Calculated properties

Compound & Symmetry & System & Functional & Remark & Result \\
\hline
Fe$_2$Pt$_3$ & R-3m & (11-20)-layered antiferromagnetic order & DFT-PBEsol & - & D(E) averaged from about 0.4 eV below to about 0.4 eV above E$_F$ 1.113 states/eV per atom; maximum spin magnetic moment on a single atom 2.659 Bohr magnetons \\
Cu6STe5 & Pmm2 & +0.5% biaxial strain in the (001) plane & PBE+D3(BJ) & - & D(E) averaged from about 0.4 eV below to about 0.4 eV above E$_F$ 0.494 states/eV per atom; strain energy per atom 0.227 meV atom⁻¹; direction-averaged in-plane stress σ$_{ip}$ (positive for tension) 0.354 GPa \\
Ba$_3$Mg$_2$Ta$_3$Sb$_{10}$ & Amm2 & - & MS2 & - & D(E) averaged from about 0.4 eV below to about 0.4 eV above E$_F$ 0.644 states/eV per atom \\
WMo$_5$C$_6$ & Amm2 & uniaxial strain ε = -1% along [001] & DFT-PBE & - & D(E) averaged from about 0.4 eV below to about 0.4 eV above E$_F$ 0.211 states/eV per atom \\
Mo3Sb7 & Im-3m & at 4 GPa & PW91 & doubtful & D(E) averaged from about 0.4 eV below to about 0.4 eV above E$_F$ 0.719 states/eV per atom \\
GeSi9C4 & Cm & +1% biaxial strain in the (100) plane & optB88-vdW & - & D(E) averaged from about 0.4 eV below to about 0.4 eV above E$_F$ 0.072 states/eV per atom \\
TiVO4 & C2/c & - & DFT (r2SCAN) & - & D(E) averaged from about 0.4 eV below to about 0.4 eV above E$_F$ 0.306 states/eV per atom; spin polarisation near the Fermi level 99.36 %; maximum spin magnetic moment on a single atom 0.985 Bohr magnetons \\
VSi5C6 & P3m1 & no spin & DFT-PBE & - & D(E) averaged from about 0.4 eV below to about 0.4 eV above E$_F$ 0.181 states/eV per atom \\
HfTi$_2$Mo$_3$N$_6$ & P3m1 & biaxially strained by -1.6% in the (0001) plane & DFT (r2SCAN) & - & D(E) averaged from about 0.4 eV below to about 0.4 eV above E$_F$ 0.368 states/eV per atom; strain energy per atom 9.665 meV atom⁻¹; direction-averaged in-plane stress σ$_{ip}$ (positive for tension) -9.567 GPa \\
Mg$_{10}$TlIn & C2 & biaxially strained by -2.4% in the (001) plane & revTPSS & - & D(E) averaged from about 0.4 eV below to about 0.4 eV above E$_F$ 0.387 states/eV per atom \\
Nb$_3$WSe$_8$ & Cmmm & at 6 GPa & DFT-PBEsol & - & D(E) averaged from about 0.4 eV below to about 0.4 eV above E$_F$ 0.604 states/eV per atom \\
Ta2W3MoN6 & P3m1 & +3% biaxial strain in the (11-20) plane & DFT-PBE & - & D(E) averaged from about 0.4 eV below to about 0.4 eV above E$_F$ 0.621 states/eV per atom; strain energy per atom 26.81 meV atom⁻¹; direction-averaged in-plane stress σ$_{ip}$ (positive for tension) 12.31 GPa \\